Simulation summary

formula	system	method	remark	electronic contribution to the permittivity along a	relative permittivity at optical frequencies for E ∥ b	optical permittivity ε∞ along c
rutile TiO2 with 1 Ca_Ti and 1 V_O per 16-f.u. cell	lowest arrangement found, stress-free, space group Fmm2, the ideal rutile cell's axes a ≤ b	DFT-LDA	the same calculation in PBEsol on the r2SCAN+rVV10 structure missed its lab check; the rutile cell can't hold a distortion that may lower it	6.64	6.64	7.74
a (001) superlattice of perovskite SrTiO3 and BaTiO3	1 and 3 cation planes in turn, stress-free, space group Cm, pseudocubic axes a ≤ b	PBEsol on r²SCAN+rVV10 geometries	this method missed its lab check	6.03	6.03	5.99